Calculated properties

A sheet of Hf3TiS4Se4 in Cm (1 layer) was studied in HSE06+D3, where its electron affinity χ equals 5.14 eV.
AlTaTiN in P-6m2, #187 was studied in DFT (r2SCAN), where its lattice parameter a equals 2.987 Å and its cell length c equals 13.90 Å.
the ordered In0.5Al0.5S (100) surface in I4/mcm, #140 (11.7 Å thick layer) was studied in DFT (r2SCAN), where its electron affinity χ equals 5.14 eV.
Neutral H in an interstitial position (H_{i}) in Pd2Sc2Ge3 in P2_1/m, #11 (vs. pure elements, 28 atoms/cell) was studied in DFT (r2SCAN), where its defect formation energy equals 0.43 eV.
A two-dimensional crystal of Pt3HfS8 in C2/m, #12 (1L) was studied in r2SCAN+D3(BJ), where its VBM depth below vacuum equals 6.50 eV.
Within DFT (PBEsol), neutral H in an interstitial position (H_{i}) in TiSc2SrO6 in Pmn2_1, #31 (40-atom host supercell) is found to have a calculated maximum gap around the Fermi energy of 2.924 eV and a calculated HOMO-LUMO gap of 0.145 eV.
A sheet of Zr2TiSe3Te3 in Cm (2 layers) was studied in rVV10, where its cleavage energy equals 0.43 J/m².
The (010) surface of Mg4La2PtPd in Amm2 (10.7 Å film) was studied in DFT (r2SCAN), where its average nearest-neighbor distance ⟨dNN⟩ equals 2.780 Å, its slab thickness between the outermost nuclei equals 8.727 Å and its shortest interatomic contact equals 2.655 Å.
The (100) surface of Fr2TaOCl5 in I4mm (3.5 Å film) was studied in hybrid DFT (HSE06), where its electron affinity χ equals 3.07 eV.
ZnPt5Mn2 in Pbam, #55 was studied in MACE-MPA-0 (machine-learned potential), where its E_f equals -0.45 eV/atom.
An Y substitutional on Sc (Y_{Sc}) (site 3 of 5) in Cu5Sc5O13 in P1, #1 (with 10% yttrium) was studied in hybrid DFT (HSE06) (remark: doubtful), where its calculated maximum gap around the Fermi energy equals 0.780 eV, its calculated HOMO-LUMO gap equals 0.572 eV, its total spin magnetic moment of the cell equals 4 μB and its largest on-site spin moment equals 0.694 μB.
A La substitutional on Ba (La_{Ba}) (10-fold site) in BaBS3 in P1, #1 (on 1 of 6 sublattice sites) was studied in hybrid DFT (HSE06), where its calculated maximum gap around the Fermi energy equals 2.358 eV and its calculated HOMO-LUMO gap equals 0.000 eV.